Calculated properties

crystal & case & theory & remark & formation energy at the metal gate Fermi level, chemical potentials from O2 and N2 molecules [eV] \\
\hline
O in place of N in the a-HfO2 stack between TiN(111) electrodes, with an added 5.2 O/nm² & 1.1 Å inside the electrode from interface 1, at a site bonded to 6 Ti, 8.6×10¹³ per cm² & HSE06 hybrid DFT & one site in one model; run without spin; not checked against measurements & -1.17 \\